reaction Rh(CH2CHCH2)(CO)2* → Rh(CO)2* + CH2CHCH2* on Si-terminated MnP-type RhSi(011) (axes b < a < c) precovered with 3.8 N(CH3)2 per nm², simulation cell of 1.58 nm² in the surface plane | harmonic transition-state theory on RPBE//rev-vdW-DF2 (remark: the saddle is mainly another motion than the bond's breaking; may be too fast, as any rise to the separated fragments isn't counted) | log10 of the reactive sticking probability at 300 °C, assuming no blocking by the layer: -18.3
gas-phase dissociative ionization e⁻ + AcOnBu → CH3CH2CH2CH2O⁺ (rearranged) + CH3CO + 2 e⁻, parent molecule: butyl acetate | CCSD(T)//ωB97X-D3(BJ) | reaction threshold energy from thermochemistry at 0 K: 10.34 eV
NbAs (space group I41md), free-standing 2.95 nm thick (001) film, 20 atomic layers, unlike faces with the top one Nb-terminated, with 8.3 N atoms/nm² adsorbed in an ordered layer on the top face, 300 K, current along the more conductive in-plane <100> axis | PBEsol + non-self-consistent spin-orbit coupling on rescaled r2SCAN geometries (remark: not checked against measurements) | conductance per unit width in the ballistic limit (Fermi energy shifted by -0.2 eV): 13.1 G₀/nm | conductance per unit width in the ballistic limit (Fermi energy shifted by -0.1 eV): 11.9 G₀/nm | conductance per unit width in the ballistic limit (Fermi energy shifted by +0.1 eV): 6.11 G₀/nm | conductance per unit width in the ballistic limit (Fermi energy shifted by +0.2 eV): 6.28 G₀/nm
the reaction MoO2(acac)2* → MoO2(CH3C(O)CHC(CH2)O)(acac)* + H* on Mo(321) precovered with 7.8 H per nm², 1.67 nm² cell, acac: acetylacetonate | optB88-vdW//rev-vdW-DF2 (remark: the same calculation in rev-vdW-DF2 missed its lab check on clean surfaces' barriers; the barrier may be far too high, as the path may not begin at the reactant's lowest pose; further bonds break past the saddle) | Ea from the adsorbed reactant: 0.94 eV | transition-state energy referenced to the vapour-phase reactant: -5.12 eV
amorphous Si3N4 (F: 4.3 nm⁻², NH: 4.3 nm⁻²), C atom (bonded to H and 2 C; one of 3 alike) of intact adsorbed pyridine, adsorbate coverage of 0.86 per nm² | HSE06 ΔSCF on r2SCAN+rVV10 geometries (remark: not checked against measurements; one small patch, and a learned potential made the glass; the surface is metastable, as it has a lower form; less sure, as electrons probably drifted into a level that the hole pulls down) | core-level C 1s binding-energy shift relative to C bonded to H and 2 C in gaseous pyridine, a mean over 3 such atoms: 0.49 eV
zinc-blende GaAs (space group F-43m), interstitial C, neutral, 2 unpaired electrons, 1e20 defects/cm³ | HSE06 (partly with r2SCAN force constants) + T-matrix and Boltzmann transport (remark: the same calculation in r2SCAN missed its lab check; leaves out scattering by the defect's spin or reorientation; from a small supercell, whose images affect the defect strongly; rough, as an atom is too loosely held to be harmonic) | κL reduction at room temperature: 40 % | added lattice thermal resistivity Δ(1/κL) at room temperature: 15 m K/kW
reaction Rh(MeCp)(chd)* → Rh(cyclo[C(CH2)CHCHCHCH])(chd)* + H* on Rh(100), chd: 1,3-cyclohexadiene | rev-vdW-DF2 | dTS(C-H), breaking bond: 1.41 Å | magnitude of the TS imaginary frequency with the slab atoms held fixed: 658 1/cm | net charge on the adsorbate at the saddle point (Bader partitioning): 0.12 e | ZPE difference between transition state and initial state: -0.13 eV
Si (space group Fd-3m), Au interstitial at the Lomer dislocation, Burgers vector 1/2⟨110⟩, line along ⟨110⟩, glide plane (001), core structure: 5/7 ring, one defect per 15.4 Å of line | dielectric-dependent r2SCAN hybrid on r2SCAN geometries (remark: the same calculation in r2SCAN missed its lab check; the crystal between the cell's cores is strongly sheared) | defect–dislocation binding energy at midgap EF, q = 0 at the core and q = +1 in the bulk, positive for attraction: 1.91 eV